Computed values

## (100)-oriented ZrCa<sub>2</sub>O<sub>4</sub> surface (No. 55), 11.4 Å film
SevenNet-l3i5 (machine-learned potential) results
surface energy σ: 1.19 J/m2

## CoNa4O4 (P-1, no. 2)
HSE results
remark: not the ground state
a: 5.679 angstrom
length of lattice vector b: 5.684 angstrom
lattice constant c: 8.628 angstrom

## Hf<sub>2</sub>Co<sub>4</sub>Si<sub>3</sub>Ge (No. 38)
SevenNet-l3i5 (machine-learned potential) results
B<sub>0</sub>: 183 GPa

## Ca<sub>3</sub>ScNBi<sub>2</sub> (No. 71)
optB88-vdW results
calculated bandgap energy: 0.00 eV

## Cd<sub>2</sub>Mg<sub>2</sub>AsSe<sub>2</sub>I (No. 1)
GGA-PBEsol results
energy relative to the composition-weighted average of Cd<sub>4</sub>AsSe<sub>2</sub>I and Mg<sub>4</sub>AsSe<sub>2</sub>I in their I-4 forms: -4.665 meV/atom
direction-averaged hole mass m<sub>h</sub> (harmonic mean): 0.389 mₑ

## RhFeCr<sub>2</sub>N (No. 123)
GGA-PBEsol results
remark: doubtful
a: 3.773 angstrom
lattice constant c: 3.719 angstrom

## Al<sub>3</sub>Co<sub>3</sub>NbTa (No. 99), Au incorporated on the Co sublattice (Au<sub>Co</sub>) (next to 4 Al, 4 Co and 4 Ta), 1 in 12
GGA-PBEsol results
energy of substitution: 0.23 eV

## Sc<sub>2</sub>MgSe (No. 166)
r²SCAN+D3(BJ)-ATM results
enthalpy of formation: -0.87 eV/atom